At the HSE06 level, substitutional Cu on the Ti site in antiferrodistortive strontium titanium trioxide (charge -1, spin 1, about C1 symmetry, nucleus: Ti with 6 O at 1.87 to 2.04 Å, 3.85 Å from the atom with the most spin, mean of 3 alike) (remark: hardly checked against measurements for such a metal; some of the distortion may be the host's own) shows an A_iso(⁴⁷Ti) of -4.94 MHz and a ⁴⁷Ti anisotropic hyperfine coupling b (A∥ = a + 2b) of -0.73 MHz.

According to DD-PBE0 on HSE06 geometries, Al on Ti's site in anatase TiO2 [I41/amd] (charge +1, spin 1, about Cs symmetry, nucleus: Ti with 6 O at 1.85 to 2.28 Å, 2.06 Å from the atom with the most spin) (remark: a lower, rearranged state exists) has an A_iso(⁴⁷Ti) of 2.71 MHz, a ⁴⁷Ti anisotropic hyperfine coupling b (A∥ = a + 2b) of -0.09 MHz, a quadrupole coupling constant eQV_zz/h for titanium-47 of 36.1 MHz and a spin density integrated over the atom's Voronoi cell of -0.038 electrons.

According to PBEsol on HSE06 geometries, the Ti-vacancy pair (Ti_Hf–V_O) in monoclinic hafnium(IV) oxide [No. 14] (charge 0, spin 1, on the O site with 3 Hf at a mean 2.08 Å, about C1 symmetry, nucleus: Ti with 6 O at 2.04 to 2.26 Å, part of the defect and with the most spin) (remark: transition-metal guests' couplings missed their lab check; much of the isotropic part may be the PAW potential's error; the orbital term is left out, and may be large) has an A_iso(⁴⁷Ti) of 6.43 MHz.